Calculated properties

hexagonal ZrPo (#194), uniaxially strained by +1.5% along [1-100] | GGA-PBEsol (remark: without LO-TO splitting) | highest zone-center phonon frequency 175 cm⁻¹
orthorhombic CdZnTe2 (#33), uniaxially strained by -3.6% along [001] | M05-2X | calculated band gap 4.39 eV